Simulation summary

## IrSiTe (space group P21/c), (010) surface, 6.3 Å film
HSE results
ionization potential (IP): 5.08 eV

## LuVO₄ (lutetium orthovanadate), (001)-oriented film, film thickness ~8 Å, plane indexed on the ordered lattice, S replacing the outermost O atoms
HSE12s results
ionization potential (IP): 7.26 eV